PBE0-D3(BJ)//ωB97X-D3(BJ) predicts that the gas-phase ion-pair formation e⁻ + Cu(dmap)2 → Cu(dmap)⁻ + dmap⁺ (rearranged) + e⁻ (dmap: 1-dimethylamino-2-propoxo) (remark: not checked against measurements) has a 0 K thermochemical threshold energy of 8.10 eV.
PBE0-D3(BJ)//ωB97X-D3(BJ) gives the gas-phase dissociative electron attachment e⁻ + BMe2(OCH2CF3) → BMe(OCH2CF3)⁻ + CH3 (remark: not checked against measurements) a 0 K thermochemical threshold energy of 3.91 eV.
B2GP-PLYP-D3(BJ)//ωB97X-D3(BJ) gives the gas-phase dissociative electron attachment e⁻ + Si(iBu)Cl2 → SiCl2⁻ + iBu (remark: not checked against measurements) a 0 K thermochemical threshold energy of 0.81 eV.
ωB97M-V//ωB97X-D3(BJ) predicts that the gas-phase dissociative ionization e⁻ + In(OiPr) → In + OiPr⁺ (rearranged) + 2 e⁻ (remark: not checked against measurements) has a 0 K thermochemical threshold energy of 9.00 eV.
ωB97M-V//ωB97X-D3(BJ) predicts that the gas-phase dissociative ionization e⁻ + BMe(NEt2) → B(NEt2)⁺ + CH3 + 2 e⁻ (remark: not checked against measurements) has a 0 K thermochemical threshold energy of 10.83 eV.
r2SCAN-D4//ωB97X-D3(BJ) predicts that the gas-phase ion-pair formation e⁻ + MoO2Cl(NEt2) → MoO2Cl⁻ + NEt2⁺ (rearranged) + e⁻ (remark: not checked against measurements; a ground state's spin is unsure) has a 0 K thermochemical threshold energy of 6.56 eV.
r2SCAN-D4//ωB97X-D3(BJ) predicts that the gas-phase dissociative electron attachment e⁻ + InHEt2 → InHEt⁻ + C2H5 (remark: not checked against measurements) has a 0 K thermochemical threshold energy of 0.93 eV.
PBE0-D3(BJ)//ωB97X-D3(BJ) predicts that the gas-phase ion-pair formation e⁻ + SnEt3Cl → SnEt2Cl⁻ + C2H5⁺ + e⁻ (remark: not checked against measurements) has a 0 K thermochemical threshold energy of 8.60 eV.